compound & symmetry & case & theory & IP [eV] \\
\hline
Na5H4F & C2/m & (110) surface, 9.5 Å film & MS-B86bl & 4.18 \\
(001) PbLiCsSe$_{2}$ surface & C2/m, #12 & 9.8 Å film & HSE06 & 4.11 \\
Sb₂SSeTe & - & neutral selenium-on-sulfur antisite defect (site 2 of 2) in a sheet, 20-atom cell & LDA & 5.27 \\
(110) cesium peroxide surface & Cmce, #64 & 10.6 Å film & r2SCAN+D4 & 2.06 \\